Computed values

[rSCAN] CsKTeCl₆ [F-43m, #216] (remark: doubtful: it includes the strain energy of another functional's geometry): enthalpy of mixing ΔH_mix from the Fm-3m end members Cs₂TeCl₆ and K₂TeCl₆ = 4.074 meV per atom